Simulation summary

* single Na adatom on one-layer WSe2: transition-state theory on HSE06//r2SCAN+rVV10 with r2SCAN+rVV10's prefactor (remark: the same calculation in r2SCAN+rVV10 missed its lab check on barriers; only a scale, as the barrier is under 3 kT) single-path hopping rate in the most favourable direction at 25 °C 2.4e+11 s⁻¹, single-path hopping rate in the most favourable direction at 100 °C 3.9e+11 s⁻¹, single-path hopping rate in the most favourable direction at 250 °C 6.7e+11 s⁻¹, single-path hopping rate in the most favourable direction at 400 °C 9.1e+11 s⁻¹
* adsorbed Ta monomer on Cu(100) stretched biaxially by 3%: transition-state theory on RPBE with r2SCAN+rVV10's prefactor (remark: not checked against measurements; the adatom is metastable, as it's lower once it enters or rearranges the surface; functionals disagree on its spin) single-path hopping rate in the most favourable direction at 25 °C 4.4 s⁻¹, single-path hopping rate in the most favourable direction at 100 °C 1000 s⁻¹, single-path hopping rate in the most favourable direction at 250 °C 490000 s⁻¹, single-path hopping rate in the most favourable direction at 400 °C 1.5e+07 s⁻¹
* isolated V adatom on Pd(111): transition-state theory on r2SCAN+rVV10 with PBEsol's prefactor (remark: this method missed its lab check on barriers; functionals disagree on its spin; the slab's magnetism may be an artefact) single-path hopping rate in the most favourable direction at 25 °C 4.3e+10 s⁻¹, single-path hopping rate in the most favourable direction at 100 °C 1.1e+11 s⁻¹
* single N atom adsorbed on Zr(0001): transition-state theory on r2SCAN+rVV10 with PBEsol's prefactor (remark: this method missed its lab check on barriers; the adatom is metastable, as it's lower once it enters or rearranges the surface; the slab's magnetism may be an artefact) single-path hopping rate in the most favourable direction at 25 °C 0.018 s⁻¹, single-path hopping rate in the most favourable direction at 100 °C 18 s⁻¹, single-path hopping rate in the most favourable direction at 250 °C 46000 s⁻¹, single-path hopping rate in the most favourable direction at 400 °C 3.6e+06 s⁻¹
* single gallium adatom on the hydrogen-terminated (111) surface of silicon (one hydrogen atom per top-layer atom): transition-state theory on PBEsol with r2SCAN+rVV10's prefactor (remark: the same calculation in r2SCAN+rVV10 missed its lab check on barriers) single-path hopping rate in the most favourable direction at 25 °C 1.3e+10 s⁻¹, single-path hopping rate in the most favourable direction at 100 °C 3.4e+10 s⁻¹
* single Mn atom adsorbed on Al(100): transition-state theory on r2SCAN+rVV10 (remark: this method missed its lab check on barriers) single-path hopping rate in the most favourable direction at 25 °C 0.68 s⁻¹, single-path hopping rate in the most favourable direction at 100 °C 270 s⁻¹, single-path hopping rate in the most favourable direction at 250 °C 250000 s⁻¹, single-path hopping rate in the most favourable direction at 400 °C 1.1e+07 s⁻¹
* a single Co adatom on Ru(0001) with W in a quarter of its top layer: transition-state theory on r2SCAN+rVV10 (remark: not checked against measurements; the added element's arrangement is assumed) single-path hopping rate in the most favourable direction at 25 °C 8e+07 s⁻¹, single-path hopping rate in the most favourable direction at 100 °C 6.4e+08 s⁻¹, single-path hopping rate in the most favourable direction at 250 °C 7e+09 s⁻¹, single-path hopping rate in the most favourable direction at 400 °C 2.6e+10 s⁻¹
* a single P adatom on Mg(0001): transition-state theory on r2SCAN+rVV10 (remark: this method missed its lab check on barriers) single-path hopping rate in the most favourable direction at 25 °C 1.3e+09 s⁻¹, single-path hopping rate in the most favourable direction at 100 °C 7.1e+09 s⁻¹, single-path hopping rate in the most favourable direction at 250 °C 4.8e+10 s⁻¹, single-path hopping rate in the most favourable direction at 400 °C 1.4e+11 s⁻¹
* single Zr atom adsorbed on W(100): transition-state theory on r2SCAN+rVV10 (remark: this method missed its lab check on barriers; the slab's magnetism may be an artefact) single-path hopping rate in the most favourable direction at 25 °C 5.1e-08 s⁻¹, single-path hopping rate in the most favourable direction at 100 °C 0.00049 s⁻¹, single-path hopping rate in the most favourable direction at 250 °C 17 s⁻¹, single-path hopping rate in the most favourable direction at 400 °C 5600 s⁻¹
* single Sn adatom on one-layer MoSe2: transition-state theory on rev-vdW-DF2 with r2SCAN+rVV10's prefactor (remark: the same calculation in r2SCAN+rVV10 missed its lab check on barriers; only a scale, as the barrier is under 3 kT) single-path hopping rate in the most favourable direction at 400 °C 1.7e+10 s⁻¹
* a single Zr adatom on Re(0001): transition-state theory on r2SCAN+rVV10 (remark: this method missed its lab check on barriers) single-path hopping rate in the most favourable direction at 25 °C 1.4e+08 s⁻¹, single-path hopping rate in the most favourable direction at 100 °C 9.6e+08 s⁻¹, single-path hopping rate in the most favourable direction at 250 °C 8.6e+09 s⁻¹, single-path hopping rate in the most favourable direction at 400 °C 2.9e+10 s⁻¹
* single Os_ad on TiN(111) + 1 ML O (adlayer at the next N lattice positions): transition-state theory on r2SCAN+rVV10 (remark: this method missed its lab check on barriers; the adatom is metastable, as it's lower once it enters or rearranges the surface; an idealized termination) single-path hopping rate in the most favourable direction at 25 °C 0.26 s⁻¹, single-path hopping rate in the most favourable direction at 100 °C 120 s⁻¹, single-path hopping rate in the most favourable direction at 250 °C 140000 s⁻¹, single-path hopping rate in the most favourable direction at 400 °C 6.8e+06 s⁻¹
* single Re atom adsorbed on Pt(111): transition-state theory on PBEsol with r2SCAN+rVV10's prefactor (remark: the same calculation in r2SCAN+rVV10 missed its lab check on barriers) single-path hopping rate in the most favourable direction at 25 °C 4200 s⁻¹, single-path hopping rate in the most favourable direction at 100 °C 280000 s⁻¹, single-path hopping rate in the most favourable direction at 250 °C 3.4e+07 s⁻¹, single-path hopping rate in the most favourable direction at 400 °C 4.9e+08 s⁻¹
* a single Co adatom on Au(111) under 3% of biaxial compression: transition-state theory on RPBE with r2SCAN+rVV10's prefactor (remark: not checked against measurements; only a scale, as the barrier is under 3 kT) single-path hopping rate in the most favourable direction at 25 °C 1.9e+12 s⁻¹, single-path hopping rate in the most favourable direction at 100 °C 2e+12 s⁻¹, single-path hopping rate in the most favourable direction at 250 °C 2.1e+12 s⁻¹, single-path hopping rate in the most favourable direction at 400 °C 2.2e+12 s⁻¹
* F/1T-HfSe2 monolayer (single adatom): transition-state theory on HSE06//r2SCAN+rVV10 with r2SCAN+rVV10's prefactor (remark: the same calculation in r2SCAN+rVV10 missed its lab check on barriers; the program warned about an electronic state; may depend on the cell and k-mesh) single-path hopping rate in the most favourable direction at 25 °C 0.0071 s⁻¹, single-path hopping rate in the most favourable direction at 100 °C 6.7 s⁻¹, single-path hopping rate in the most favourable direction at 250 °C 16000 s⁻¹, single-path hopping rate in the most favourable direction at 400 °C 1.3e+06 s⁻¹
* a single Au adatom on Co(0001) under 1.5% of biaxial compression: transition-state theory on RPBE (remark: not checked against measurements; only a scale, as the barrier is under 3 kT) single-path hopping rate in the most favourable direction at 25 °C 7.1e+10 s⁻¹, single-path hopping rate in the most favourable direction at 100 °C 1.2e+11 s⁻¹, single-path hopping rate in the most favourable direction at 250 °C 2.1e+11 s⁻¹, single-path hopping rate in the most favourable direction at 400 °C 3e+11 s⁻¹